Calculated properties

Crystal & Symmetry & Theory & Average distance from Zr to its 9 nearest neighbors [Å] \\
\hline
HfZrMo2Si2 & Pmn21 & DFT-r2SCAN & 2.893 \\
intermetallic Zr$_{2}$CdAu & P2$_{1}$/m & DFT-r2SCAN & 3.061 \\